Compound; Space group; Case; Theory; Remark; Result
adsorbed NH on the (100) surface of iridium; -; lateral cell area: 1.19 nm²; rev-vdW-DF2; -; "surface work function at 6.7 adsorbates/nm² 3.34 eV; Bader net charge per adsorbed species (mean) at 6.7/nm² -0.60 e; surface work function at 8.4 adsorbates/nm² 4.59 eV; Bader net charge per adsorbed species (mean) at 8.4/nm² -0.52 e; surface work function at 10.1 adsorbates/nm² 4.25 eV; Bader net charge per adsorbed species (mean) at 10.1/nm² -0.53 e"
tetragonal zirconium trialuminide; #139; free-standing [100] NW (diameter 0.47 nm), D0_23, 4-atom axial repeat (Al3Zr); r²SCAN; "this method missed its lab check on elements' work functions; magnetic here, unlike the bulk, perhaps spuriously"; work function 3.67 eV
atomic silicon adsorbed as a layer on Rh(100); -; lateral cell area: 1.16 nm²; rev-vdW-DF2; -; "surface work function at 7.7 adsorbates/nm² 4.81 eV; Bader net charge per adsorbed species (mean) at 7.7/nm² 0.72 e; surface work function at 13.8 adsorbates/nm² 4.94 eV; Bader net charge per adsorbed species (mean) at 13.8/nm² 0.50 e; surface work function at 17.2 adsorbates/nm² 4.72 eV; Bader net charge per adsorbed species (mean) at 17.2/nm² 0.42 e"